Computed values

At the r2SCAN with HSE06 band edges level, the point defect Al_Si in clinoenstatite (MgSiO3) (at (0.05, 0.16, 0.82) on a 4e lattice site) shows an emission width at 300 K (electron capture at charge 0) of 0.74 eV.

At the r2SCAN+rVV10 with HSE06 band edges level, the point defect Ge_P in orthorhombic SiP (Cmc21, #36) (at (0, 0.0, 0.64), Wyckoff 4a) shows an emission width at 300 K (electron capture at charge 0) of 0.30 eV.

According to r2SCAN+rVV10 with HSE06 band edges, the point defect Se_i in cubic Cd3HgSe4 (P-43m, #215) has an emission width at 300 K (electron capture at charge +1) of 0.28 eV.

At the r2SCAN+rVV10 with HSE06 band edges level, the point defect Hg_Cs in orthorhombic HgLiCsS2 (Cmme, #67) shows an emission width at 300 K (electron capture at charge +1) of 0.64 eV.

According to r2SCAN with HSE06 band edges, V on Ho's site in Ho2Si4CN6 (P21/c) (site 4e at 0.16 0.09 0.42) has an emission width at 300 K (hole capture at charge -1) of 0.56 eV.

According to r2SCAN+rVV10 with HSE06 band edges, the point defect Ni_Mg in orthorhombic CdMgTe2 (Pmn21, #31) has an emission width at 300 K (hole capture at charge -1) of 0.23 eV.

At the r2SCAN with HSE06 band edges level, the point defect Mg_Al in monoclinic Al2CaO4 (P21/m, #11) (at (0.35, 0.25, 0.87) on a 2e lattice site) (remark: further charges may be stable) shows an emission width at 300 K (electron capture at charge 0) of 0.81 eV.

According to r2SCAN+rVV10 with HSE06 band edges, the point defect V_Dy in rhombohedral DyKS2 (R-3m, #166) (remark: further charges may be stable) has an emission width at 300 K (electron capture at charge -2) of 0.42 eV.